- Ge2ZnO3 (C2/m): r²SCAN calculated minimum direct band gap 2.534 eV